Computed values

According to PET-OMat-S (machine-learned potential), Cl6 K1 Te1 Tl1 [P4/nmm, no. 129] has a highest zone-centre vibration of the computed cell of 283.2 cm⁻¹ and an energy relative to the F-43m order of 0.296 meV/atom.
At the PET-MAD-S 1.6 (machine-learned potential) level, a free-standing 2D crystal of Br1 Cl1 N2 Zr2 shows a lowest optical phonon at the zone centre (negative if imaginary) of 93.40 cm⁻¹.
At the PET-OMat-S (machine-learned potential) level, Cs2 Mg3 N2 S1 [P6/mmm, no. 191] shows a volume of 33 Å³/atom.
At the PBEsol level, Co1 Ni3 [I4/mmm, no. 139] (+3% uniaxial strain along [001]) shows a density of states within about 0.2 eV of the Fermi level of 1.255 states/eV per atom, a mean Fermi velocity of 2.652 10⁵ m/s, a spin polarisation near the Fermi level of -73.68 %, a largest spin moment on one atom of 1.739 μB, an energy relative to the unstrained cell of 5.545 meV/atom and a uniaxial stress, positive in tension of 6.121 GPa. In experiments on unstrained Co1 Ni3 (Fm-3m), the ordered moment is 1.9 μB (for Co, neutron diffraction).
According to PBEsol, Zr2GeSiO8 [C2] has a density of 2.342 g/cm³, a mean distance to the nearest neighbour of 1.727 Å, a lattice constant a of 8.345 Å, a lattice constant b of 8.357 Å, a lattice constant c of 8.359 Å and a β of the conventional cell of 90.07 °.
According to PBE, C2 Rh6 Sc1 Se2 [Pm, no. 6] (+1% biaxial strain in the (010) plane) has a density of states within about 0.4 eV of the Fermi level of 0.603 states/eV per atom.
According to r2SCAN, AuNiPdSn [P3m1] (-1.2% biaxial strain in the (11-20) plane) has a density of states within about 0.2 eV of the Fermi level of 0.466 states/eV per atom and a mean Fermi velocity of 5.173 10⁵ m/s.
According to PBE, Co1 Fe1 La2 O6 [P4/mmm, no. 123] has a net moment of 0.4 μB/atom.